[DD-PBE0 on HSE06 geometries] wurtzite GaN [P63mc], interstitial Ir, charge 0, spin 1/2, about Cs symmetry, nucleus: Ga with 2 N at 1.85 to 1.88 Å and 1 Ir at 2.21 Å, 2.21 Å from the atom with the most spin: nuclear quadrupole coupling constant (NQCC) of gallium-69 = 120 MHz, ∫(ρ↑ − ρ↓) dV over the atom's Voronoi cell = -0.010 electrons
[RPBE//rev-vdW-DF2] formation of HCOO* and H* from HCOOH* on the Ir(111) slab with EtCp preadsorbed at a surface density of 1.9 nm⁻², slab cell with a surface area of 1.61 nm²: E_a from the adsorbed reactant = 0.62 eV, reverse E_a relative to isolated adsorbed products = 1.21 eV
[rev-vdW-DF2] reaction Rh(acac)(cod)* → Rh(CH3C(O)CHC(CH2)O)(cod)* + H* on Rh(111) precovered with 11.4 Al per nm², 1.57 nm² cell, acac: acetylacetonate, cod: 1,5-cyclooctadiene (remark: the layer has a lower arrangement that the search missed; the surface itself rearranges; the search may have missed a lower arrangement of the layer): d(C–H) at the transition state for the bond being cleaved = 1.60 Å, absolute value of the transition-state imaginary frequency, frozen slab = 1346 cm-1, net Bader charge of the adsorbate at the transition state = -3.97 e, zero-point energy correction to the forward activation energy = -0.21 eV
[ωB97M-V//r2SCAN+rVV10] fluorine-terminated m-HfO2(-111) with a F surface density of 18.3 nm⁻², reaction Hf(Me2amd)* + 3 F* → Hf vacancy + HfF3(Me2amd)(g) (Me2amd = N,N'-dimethylacetamidinate) at a top Hf atom (originally bonded to 6 F; already out on the surface, 6.3 Å from its lattice site), 1.31 nm² cell of a rebuilt version of the surface (remark: not checked against measurements; the surface has many rebuilt forms, and lower ones may exist; the surface is metastable, as it has a lower form): desorption energy of the volatile etch product = 2.75 eV
[r²SCAN] VN [P-6m2], Sn migration by the vacancy mechanism, on N's site, paired with a vacancy of N (remark: a structure wasn't relaxed in its final electronic state): Bader charge on Sn in the most stable configuration = -0.38 e, local magnetic moment on Sn in the most stable configuration = 0 μ_B, relaxation volume Ω_rel of the lowest-energy state = 21.0 Å^3, closest Sn-V contact in the lowest-energy structure = 2.30 Å, closest Sn-N contact in the lowest-energy structure = 2.79 Å
[RPBE] migration of O interstitials along the (101) twin boundary in NiSi with the MnP structure (remark: not checked against measurements; some host atoms leave their sites in the lowest form): E_m along [010] = 1.33 eV, E_m along [-101] = 1.50 eV, migration barrier along the easiest direction, referenced to bulk = 0.82 eV, migration barrier in the easiest direction minus the bulk's, plus the segregation energy = -0.89 eV
[HSE06 ΔSCF] SiO2 on Si3N4, N atom (bonded to 3 Si at 1.77 to 1.81 Å; 4.6 Å from the defect's centre; 5.2 Å into the amorphous Si3N4 from the other interface) at an N vacancy (charge 0; spin moment 1 μB; 6.2 Å into the amorphous Si3N4 from the interface) in a stack (remark: atoms' shifts narrowly missed their lab check; one small model of the interface; the mean of any spin-split line): E_B − ⟨E_B⟩ for N 1s (average taken inside the amorphous Si3N4 without the defect) = 0.52 eV
[r²SCAN] ordered Mg0.25Zn0.75Se [P-43m], Ta(i), alloy with an ordered atomic arrangement: Bader charge on Ta for defect charge state q = +5 = 1.83 e, Bader charge on Ta for defect charge state q = +4 = 1.63 e, Bader charge on Ta for defect charge state q = +3 = 1.45 e, Bader charge on Ta for defect charge state q = +2 = 1.16 e, Bader charge on Ta for defect charge state q = +1 = 1.09 e, Bader charge on Ta for defect charge state q = -1 = 1.03 e
[r²SCAN] Ru-Al compound Ru2Al3 [I4/mmm], free-standing (001) slab, 1.43 nm thick,, 10-atomic-layer slab, Al-terminated on both sides, unrelaxed spacing of 1.26 Å to the subsurface Ru layer: DOS at E_F = 0.193 states/(eV atom)
[r²SCAN] oxygen vacancy in amorphous In–Ti–O (In:Ti = 5:1), mean over sites, E_F = E_c, versus ½O2 (remark: a learned potential made the glass; not checked against measurements; single trapped electrons weren't searched, and may be lower in hybrids): defect formation energy, q = +2 = 2.65 eV
[RPBE//r2SCAN+rVV10] (111) CaF2, ligand transfer F* + HCl → Cl* + HF, which hands Cl to a top Ca atom (originally bonded to 7 F), 1.52 nm² slab cell (remark: r2SCAN+rVV10 missed its lab check on barriers; a higher saddle may lie on the way): barrier height measured from the adsorbed state = 0.14 eV, energy of the transition state relative to the isolated reactants = 0.16 eV, reverse activation barrier relative to the adsorbed products = 0.28 eV
[PBE0-D3(BJ)/SMD//B3LYP-D4] aqueous oxidation of the SiF2-Si back bond at an edge site of an H-capped Si10 cluster modelling silicon (100), by H2O2 with HCl, 3 additional explicit water molecules, 1 M preassociated etchant, stepwise oxidation (remark: this method missed its lab check): Gibbs free energy of the reactant complex relative to the separated reactants at 25 °C = 28.8 kJ/mol, ΔG_IM relative to the sum of the isolated reactants (adduct intermediate, T = 25 °C) = 66.6 kJ/mol, Gibbs energy of the second transition state relative to the separated reactants (2 Si-O bonds form, Si-Si breaks, O-O breaks and H transfer, 25 °C) = 71.3 kJ/mol, ΔG of the product complex vs. separated reactants (25 °C) = -474.4 kJ/mol
[r2SCAN on HSE06 geometries] α-Al2O3 [R-3c], Ge on Al's site next to Zr on Al's site, charge -1, spin 1/2, about C3 symmetry, nucleus: O with 4 Al at 1.81 to 2.02 Å, 4.2 Å from the atom with the most spin, mean of 3 alike: ∫(ρ↑ − ρ↓) dV over the atom's Voronoi cell = 0.003 electrons
[ωB97M-V/SMD//B3LYP-D4] aqueous cleavage of the Si-Si bond of SiF3-SiH2CH3 (a cluster model of carbon-doped silicon) by F⁻, 3 additional explicit water molecules, 1 M etchant, associative mechanism (remark: this method missed its lab check; no saddle was found, so a constrained structure stands in for it): G(TS1) − G(separated reactants) for Si–F formation at 25 °C = 30.3 kJ/mol
[HSE06+D3(BJ)] interstitial H defect in the near-interface region of an amorphous Al2O3/monolayer MoS2 stack, 0.4 Å from interface 2 on the monolayer MoS2 side, q = +1: bonded to 1 O, q = -1: bonded to 1 Al (remark: one site in one model; this method missed its lab check): isotropic HFCC (95Mo) of the atom with the largest spin population, charge state 0 = 39.3 MHz
[LAK on r2SCAN geometries] non-crystalline Ga-Zn oxide of metal composition Ga:Zn = 1:5, Ga atom (with a share of the trapped electrons; neighbours O at 1.87, 1.91 and 1.96 Å; nearest metal Zn at 2.48 Å; 4.16 Å from the defect) at interstitial H (charge -1; as a hydroxyl; nearest metals Zn at 2.4 Å, Zn at 2.5 Å, Zn at 2.5 Å, Zn at 2.6 Å and Ga at 2.8 Å) (remark: such values missed their lab check; a learned potential made the glass; metals trap two of the electrons, and in HSE06 such forms are almost never as stable as charge +1; includes a lasting rearrangement of the glass): C_Q (e²qQ/h) of ⁷¹Ga = 21.5 MHz, quadrupolar asymmetry parameter η_Q = 0.76
[PBEsol ΔSCF on r2SCAN+rVV10 geometries] β-Si3N4(0001) slab terminated by 6.0 OH and 6.0 NH per square nanometer of surface, Ta atom (in C10H31N5Ta, which has no bond to the surface; bonded to 5 N) of reacted Ta(NMe2)5 (turned into C10H31N5Ta (with H from the slab, with no bond to the surface)), adsorbed at an areal density of 0.67/nm² (remark: not checked against measurements; the surface is metastable, as it has a lower form; other products may be lower; less sure for a transition metal in a compound): Ta 4f7/2 CLS relative to Ta with 5 N neighbors in gaseous Ta(N(CH3)2)5 = 1.54 eV
[r2SCAN with a full core hole] amorphous In-Ga-Zn oxide (In:Ga:Zn = 3:1:2), O atom (neighbours In at 2.11 Å (which has 6 O), In at 2.14 Å (6 O), In at 2.18 Å (6 O), In at 2.43 Å (7 O), Zn at 2.49 Å (5 O)), defect-free, quenched sample 6, 1 eV broadening, energy scale calibrated to ZnO's measured peak (remark: such values missed their lab check; a learned potential made the glass): O K-edge absorption threshold (taken at a cross-section of 0.25 Mb) = 531.78 eV, absorption-weighted mean photon energy ⟨E⟩ at the O K edge from 528 to 548 eV = 538.43 eV, energy position of peak 1 of 3 in the O K-edge X-ray absorption near-edge structure = 533.2 eV, E_peak (O K-edge XAS, 2nd of 3 peaks) = 538.8 eV, energy position of peak 3 of 3 in the O K-edge absorption spectrum = 543.5 eV
[rev-vdW-DF2] subsurface interstitial O under the Si/Ti-terminated C54-TiSi2(131) surface, axes a < b < c, the most weakly bound atom of an adsorbed layer of 9.5 O atoms/nm² (7 per cell), with the others left on the surface, most stable site 2.15 to 4.3 Å deep: largest O-induced displacement of a host atom (all O atoms in the cell combined) = 1.01 Å, substrate distortion energy E_dist per cell from all oxygen atoms combined = 2.43 eV
[r2SCAN on HSE06 geometries] beta-Ga2O3 [C2/m], Li(Ga), charge state 0, S = 1, Ga site with 4 O neighbors at 1.84 Å on average, approximate C1 symmetry: total spin-up minus spin-down population of the Ga atoms = -0.04 electrons, total spin-up minus spin-down population of the Li atoms = -0.01 electrons, total spin-up minus spin-down population of the O atoms = 2.05 electrons
[r²SCAN] hafnium boride (HfB2) [P6/mmm], Ir(Hf): Bader charge on Ir = -0.45 e, magnetic moment on the Ir atom = 0 μ_B, trace of the relaxation volume tensor = 0.7 Å^3, closest Ir-B contact = 2.23 Å
[r2SCAN+rVV10 on rescaled r2SCAN geometries] Ag [Fm-3m], bound vacancy–carbon pair, exposed to CH4 and H2 at 1 bar each, equilibrium vacancy population, compound formation suppressed (remark: not checked against measurements; a site further from the vacancy may bind it more): log10 of the equilibrium concentration of dissolved C in atoms per host atom at 100 °C = -71.9, log10 of the equilibrium concentration of dissolved C in atoms per host atom at 400 °C = -37.0, log10 of the equilibrium concentration of dissolved C in atoms per host atom at 800 °C = -20.5
[r2SCAN+rVV10] H/InN(0001), reaction H* + H* → H2(g) (recombinative desorption) at two neighbouring top atoms (In-H and In-H), θ(H) = 3/4, in-plane cell area 1.30 nm² (remark: this method missed its lab check on barriers; its electronic state is in doubt): E_a,rev (from adsorbed products) = 0.61 eV
[r²SCAN] Cu substituting for Al at the coincidence interface of NiAl(110) with Ta-terminated WC-type TaN(0001), one solute atom per 1.51 nm², matched at 13:20 surface cells, rotated by 16.1°, TaN strained by 1.5% and -0.6% (remark: not checked against measurements; an idealized interface, with no sites tried inside the TaN; the host has moments that may be an artifact; the conductor would break within itself first): FS segregation energy on the TaN side of the fracture with respect to substitutional solute in bulk NiAl (negative favors segregation) = 1.32 eV
[DD-PBE0 on HSE06 geometries] o-HfO2 [Pca2_1], (Sr(Hf)–N(O)) defect complex, charge 0, spin 1/2, on the O site with 3 Hf at a mean 2.10 Å, about C1 symmetry, nucleus: O with 3 Hf at 2.06 to 2.15 Å, 2.65 Å from the atom with the most spin (remark: the electron may be partly the host's own): isotropic ¹⁷O hyperfine constant A_iso = -12.1 MHz, ¹⁷O anisotropic HFCC A_aniso (A∥ = A_iso + 2A_aniso) = -5.60 MHz, ¹⁷O C_Q = 2.42 MHz, ∫(ρ↑ − ρ↓) dV over the atom's Voronoi cell = 0.032 electrons
[r2SCAN with HSE06 band edges] Ga3AlP4 [P-43m], Hf on Al's site, an ordered alloy, in the growth that favours it most, with chemical potentials relative to the elements of -2.71 eV for Hf and -1.33 eV for Al (remark: the defect may not keep this charge in a larger cell; not checked against measurements): energy of formation for net charge -2 with the electron chemical potential at the VBM = 7.80 eV
[PBEsol on r2SCAN geometries] Au [Fm-3m], Cd impurity (remark: the same calculation in r2SCAN missed its lab check on differences between solutes): equilibrium activation enthalpy of vacancy-assisted diffusion, with its most stable site as the zero of energy = 1.28 eV
[r2SCAN+rVV10] parallel bilayer of CdI2-type ZnCl2 on PtS2 with its upper layer shifted 5/6 of the cell's long diagonal from AbC CaB stacking, commensurate cell strained to a common lattice, A/B/C lettering from the lowest plane up, upper case for anions, AbC AbC at a shift of 1/3 (remark: not checked against measurements): ΔE relative to AbC AbC stacking = 35.97 meV per unit cell, interlayer gap Δz between the interfacial atomic planes = 3.456 Å, electrostatic potential step Δφ across the slab (vacuum above minus below) = 89.5 mV
[r2SCAN+rVV10] amorphous GeS2, one Xe atom, at one cell's bottleneck, centred 2.39 Å from the nearest atom of the undisturbed glass, closest contact Xe to S 3.21 Å (remark: not checked against measurements; a learned potential made the glass; the top is approximate, as no saddle converged): activation energy of permeability (peak of the lowest-barrier path across the glass, gas-phase reference) = 0.90 eV, activation energy for diffusion, from the most stable site to the top of the easiest path through the glass = 1.33 eV, permeation-barrier zero-point correction ΔE_ZPE = 0.01 eV
[r2SCAN-D4//ωB97X-D3(BJ)] product adduct in the gas-phase ligand-exchange reaction of MoH(O)2Cl with AlH3 to give MoH2(O)2 and AlH2Cl, multiplicity = 1 (remark: not checked against measurements): 298 K enthalpy referenced to the isolated reactants = -168.3 kJ/mol
[r2SCAN+rVV10//rev-vdW-DF2] the reaction CH3OH* → CH3O* + H* on Ru(0001) precovered with 1.9 (MeCp) per nm², 1.59 nm² cell (remark: the same calculation in rev-vdW-DF2 missed its lab check on clean surfaces' barriers; the clean surface's cell may differ in width): transition-state energy relative to that on the clean surface, both referenced to the gas phase = 0.04 eV
[r2SCAN+rVV10] Ge(100)-(2×1) with 0.5 ML SH and 0.5 ML H (one of each on every dimer, SH all on one side of the row), band of the S-H stretch of SH bonded to Ge (one mode per cell) at the reacting site before the step S-H* + SiMe3(NMe2) → S-SiMe3* + HNMe2, 1.3 nm² per periodic cell: mean bond distance of the stretching bonds = 1.344 Å, bond-parallel Cartesian force constant k_∥ between the two bonded atoms = 25.1 eV/Å²